Simulation summary

crystal	space group	case	theory	remark	result
BaCaMg	C2/m	Pb substituting for Mg, 1 in 12	r2SCAN meta-GGA	-	a-axis lattice constant 12.13 Å; cell parameter along the b axis 7.167 Å; unit-cell parameter c 7.412 Å; ⟨d$_{NN}$⟩ (dopant site, 12-fold coordination) 3.805 Å; change in cell volume per atom -0.999 %
NiPuC$_2$(010) surface	Amm2	4.5 Å thick layer	r2SCAN meta-GGA	doubtful: it includes the strain energy of another functional's geometry	γ$_{surf}$ 2.00 J/m^2
MoW$_7$Nb$_2$Ta$_2$	P3m1	-	r2SCAN meta-GGA	-	mean density of states in a window of roughly ±0.4 eV centred on E$_F$ 0.460 states/eV per atom
Rh$_3$FeSc$_4$	I4/mmm	neutral Sc on the Rh site (site 2 of 2), vs. pure elements, 32 atoms/cell	MS-B86bl	doubtful: it includes the strain energy of another functional's geometry	E$_{form}$ 3.29 eV
InCa$_4$Sb	P4/mmm	-	MS-PBEl	doubtful: it includes the strain energy of another functional's geometry	formation energy per atom -0.58 eV per atom
Sn$_2$Sc$_3$Zr$_3$	Fmmm	-	HSE06 hybrid DFT	doubtful: it includes the strain energy of another functional's geometry	formation energy per atom -0.40 eV per atom
Au$_3$Pd$_4$	-	thin film exposing the (001) face, t$_{film}$ ≈ 10 Å, surface ∥ parent {110}_cubic, outermost Pd → Ni	HSE06 hybrid DFT	-	mean density of states in a window of roughly ±0.2 eV centred on E$_F$ 0.263 states/eV per atom; DOS spin polarization near E$_F$ 3.65 %; maximum local spin moment 0.994 Bohr magnetons
K2TlCl3	Immm	(001) surface, 13.3 Å film	r2SCAN+D3(BJ)-ATM	-	ionisation energy 5.13 eV
Ga$_5$Cu$_2$Ba(010) surface	Immm	7.1 Å thick layer	r2SCAN meta-GGA	-	γ$_{surf}$ 0.96 J/m^2
Cu$_2$Pt	I4$_1$/amd	-	HSE12s	-	mean density of states in a window of roughly ±0.4 eV centred on E$_F$ 0.270 states/eV per atom
TiAg$_2$MgSe$_4$	I$\bar{4}$	neutral Se monovacancy, 32-atom supercell	PBE0	-	computed maximum bandgap in the neighbourhood of the Fermi energy 2.749 eV; computed electronic gap between occupied and empty levels 2.749 eV
MgCd3Se4	P3m1	neutral Cd vacancy (site 3 of 3), 32-atom cell, from the pure elements	r2SCAN meta-GGA	-	E$_{form}$ 4.01 eV